Simulation summary

As measured, O2Ti (I41/amd) has an electron mass of 1 m_e (anatase, smallest effective mass, slightly oxygen-deficient). Calculations on anatase O2Ti with vdW-DF yield an average electron effective mass of 0.62 m_0.
With PBE, we obtain for Mg4O8SiSn [No. 10] a hole effective mass (harmonic mean over directions) of 2.316 m_0.